First-principles data

compound & symmetry & theory & result \\
\hline
PrRhSi$_{2}$ & #63 & r2SCAN meta-GGA & Im ε$_{inter}$ at ħω = 0.5 eV 45; Im ε$_{inter}$ at ħω = 0.75 eV 29; Im ε$_{inter}$ at ħω = 1 eV 23; Im ε$_{inter}$ at ħω = 1.25 eV 17; Im ε$_{inter}$ at ħω = 1.5 eV 12; Im ε$_{inter}$ at ħω = 2 eV 13 \\
Y$_{3}$Fe$_{4}$CmO$_{12}$ & #6 & r²SCAN+U & E$_{VBM}$ − E$_{VBM}$(opposite spin) 0.19 eV; CBM offset between the two spin channels 0.00 eV \\
ScPd$_{2}$Cu & #225 & r2SCAN meta-GGA & calculated E$_{gap}$ 0.00 eV \\
TlCu(SO$_{4}$)(OH) & #11 & r²SCAN+U+rVV10 & principal component of the electric field gradient at the hydrogen site 3.96 ×10²¹ V/m²; electric field gradient asymmetry η at the hydrogen nucleus 0.02; magnitude of the H quadrupole coupling constant 0.274 MHz; highest NQR transition frequency for H 0.207 MHz; principal component of the electric field gradient at the sulfur site 3.44 ×10²¹ V/m²; electric field gradient asymmetry η at the sulfur nucleus 0.24 \\